gaseous GeMe2Et, name: ethyldimethylgermanium by r2SCAN-D4//ωB97X-D3(BJ) (remark: not checked against measurements) -> vertical ionization energy 7.24 eV, adiabatic ionization energy 6.27 eV, vertical electron affinity 0.46 eV, adiabatic electron affinity 1.17 eV, anion vertical detachment energy 1.65 eV
gaseous BMe(OiPr), name: isopropoxo(methyl)boron by ωB97M-V//ωB97X-D3(BJ) (remark: not checked against measurements) -> vertical ionization energy 7.03 eV, adiabatic ionization energy 5.29 eV, adiabatic electron affinity 0.21 eV, anion vertical detachment energy 0.49 eV